a single Cl adatom on Ru(0001)
functional: r2SCAN+rVV10
remark: not checked against measurements
energy of adsorption from the free atom (negative for stable adsorption): -4.139 eV

single copper adatom on Cu(111) under a 1.5% biaxial compressive strain
functional: RPBE
remark: the same calculation in r2SCAN+rVV10 missed its lab check on metal adatoms
energy of adsorption from the free atom (negative for stable adsorption): -2.290 eV

W self-adatom on W(110) with 25 at.% Ge in the outermost layer
functional: RPBE
remark: the same calculation in r2SCAN+rVV10 missed its lab check on metal adatoms; the added element's arrangement is assumed
energy of adsorption from the free atom (negative for stable adsorption): -5.476 eV